First-principles data

## Pt5Al(100) (space group C2/m), 11.5 Å thick film
HSE06 results
remark: doubtful: it includes the strain energy of another functional's geometry
surface energy: 1.65 J/m²

## barium chromate(VI) (space group I41/amd), (100) slab, 11.7 Å thick film
HSE06 results
surface energy: 0.22 J/m²

## RbTlS(11-20) (space group P3m1), 4.3 Å thick film
HSE06 results
surface energy: 0.17 J/m²

## YCu3P2 (space group P-3m1), (11-20) surface, 7.9 Å film
PET-OMat-S (machine-learned potential) results
surface energy: 0.86 J/m²

## Y2HfP3(110) (space group I4/mmm), 13.6 Å thick film
PBEsol results
surface energy: 0.79 J/m²

## CoGaGe(110) (space group F-43m), 9.8 Å thick film
PBEsol results
surface energy: 1.36 J/m²

## In3GaPSb3 (space group R3m), (11-20) surface, 8.8 Å film
HSE06 results
remark: doubtful: it includes the strain energy of another functional's geometry
surface energy: 0.42 J/m²

## Sn3Se4 (space group C2/m), (110) surface, 11.5 Å film
PBEsol results
surface energy: 0.33 J/m²

## Sc6GeSe2S3(010) (space group C2/m), 5.6 Å thick film
HSE06 results
remark: doubtful: it includes the strain energy of another functional's geometry
surface energy: 0.90 J/m²

## BaPd4Ge4(001) (space group I4/m), 9.5 Å thick film
SCAN+rVV10 results
remark: doubtful: it includes the strain energy of another functional's geometry
surface energy: 0.95 J/m²

## AuGaS2(010) (space group Cc), 16.8 Å thick film
r2SCAN results
surface energy: 0.35 J/m²

## Rb4PtAs2(11-20) (space group R-3m), 5.8 Å thick film
HSE06 results
remark: doubtful: it includes the strain energy of another functional's geometry
surface energy: 0.19 J/m²

## Cu2Sn3(0001) (space group R-3c), 10.5 Å thick film
HISS results
remark: doubtful: it includes the strain energy of another functional's geometry
surface energy: 0.76 J/m²

## Sr2MgAg (space group P4/mmm), (110) surface, 5.5 Å film
HSE06 results
remark: doubtful: it includes the strain energy of another functional's geometry
surface energy: 0.41 J/m²

## RbNa2AuO2(100) (space group Pnnm), 11.2 Å thick film
r2SCAN+SOC results
remark: doubtful: it includes the strain energy of another functional's geometry
surface energy: 0.62 J/m²

## In2AlNP2(010) (space group Imm2), 9.8 Å thick film
r2SCAN+D3(BJ) results
surface energy: 1.06 J/m²

## YAu4Zn3(10-10) (space group R-3m), 3.8 Å thick film
PBEsol results
surface energy: 1.19 J/m²

## MnCu3Al6(11-20) (space group P3m1), 8.2 Å thick film
HSE12s results
remark: doubtful: it includes the strain energy of another functional's geometry
surface energy: 0.91 J/m²

## MgRh4Se8(001) (space group F-43m), 15.6 Å thick film
LDA results
remark: doubtful: it includes the strain energy of another functional's geometry
surface energy: 0.52 J/m²

## BaZn2Al (space group R-3m), (11-20) surface, 8.8 Å film
PBEsol results
surface energy: 0.74 J/m²

## Ti3RhZn2(110) (space group P4mm), 8.8 Å thick film
r2SCAN+D3(BJ) results
surface energy: 2.32 J/m²

## LaY2Sc2(100) (space group P4/mbm), 9.1 Å thick film
PET-OMat-S (machine-learned potential) results
surface energy: 0.79 J/m²

## TiCuAl2(11-20) (space group R-3m), 4.2 Å thick film
PET-OMAD-S (machine-learned potential) results
surface energy: 1.47 J/m²

## MgIrZn2(100) (space group I4/mmm), 5.7 Å thick film
PBEsol results
surface energy: 1.65 J/m²